| compound | space group | case | method | result |
|---|---|---|---|---|
| tetragonal WGeSi | I4mm | - | DFT (LDA) | N(E) within ~0.2 eV of EF 0.169 states/eV per atom; average vF 4.900 10⁵ m/s |
| tetragonal CoRuGeSi(110) surface | P4mm | 6.6 Å slab | DFT-PBEsol | N(E) within ~0.2 eV of EF 0.824 states/eV per atom; DOS spin polarization near EF -12.77 %; largest on-site spin moment 0.544 Bohr magnetons |
| PdNb2S6 | C2/m | sheet, 2 layers | DFT (LDA) | N(E) within ~0.2 eV of EF 0.174 states/eV per atom |
| rhombohedral Hg2AsI | R3m | - | PBE+D3(BJ) | N(E) within ~0.2 eV of EF 0.088 states/eV per atom |